Calculated properties

When Hg substituting for Al at the Σ7 (321)[-111] symmetric tilt grain boundary in fcc Al (Hg at one atom per 0.30 nm² of GB, loading along the GB normal at 0 K, no Poisson relaxation, 52-site bicrystal cell, narrowest dimension 4.9 Å, GB separation 14 Å, strain from clean bicrystal length L$_0$, σ > 0 in tension) is calculated with RPBE (remark: a rearranged structure's, as it has already given way in part), the normal stress (at 9% strain) is 3.8 GPa, the normal stress (at 12% strain) is 4.1 GPa, the normal stress (at 15% strain) is 5.2 GPa, the normal stress (at 18% strain) is 5.2 GPa, the normal stress (at 18.75% strain) is 5.2 GPa and the normal stress (at 19.5% strain) is 4.1 GPa.

When Re substituting for Mo at the Σ3 (111)[1-10] symmetric tilt grain boundary in bcc Mo (Re at one atom per 0.17 nm² of GB, loading along the GB normal at 0 K, no Poisson relaxation, 30-site bicrystal cell, narrowest dimension 4.5 Å, GB separation 14 Å, strain from clean bicrystal length L$_0$, σ > 0 in tension) is calculated with RPBE (remark: not fully relaxed), the normal stress (at 18.75% strain) is 21.0 GPa, the normal stress (at 19.5% strain) is 20.1 GPa and the normal stress (at 21% strain) is 22.8 GPa.

When the Ge_Cu substitutional defect at the Σ5(210)[001] STGB in fcc Cu (Ge at one atom per 0.14 nm² of GB, loading along the GB normal at 0 K, no Poisson relaxation, 30-site bicrystal cell, narrowest dimension 3.6 Å, GB separation 12 Å, strain from clean bicrystal length L$_0$, σ > 0 in tension) is calculated with DFT (r2SCAN) (remark: not fully relaxed), the normal stress (at 14.25% strain) is 8.9 GPa and the normal stress (at 15% strain) is 9.6 GPa.

When the (10-12)[1-210] symmetric tilt grain boundary in hcp Ru (stretched perpendicular to the GB plane at 0 K, in-plane lattice parameters fixed, bicrystal of 32 sites, 2.7 Å minimum width, GBs 13 Å apart, energy cutoff of 450 eV, strain measured from the undoped bicrystal length, tension taken as positive) is calculated with DFT (r2SCAN), the normal stress (at 0% strain) is 0.0 GPa, the normal stress (at 3% strain) is 14.0 GPa, the normal stress (at 6% strain) is 24.5 GPa, the normal stress (at 9% strain) is 32.1 GPa, the normal stress (at 12% strain) is 36.7 GPa and the normal stress (at 12.75% strain) is 37.2 GPa.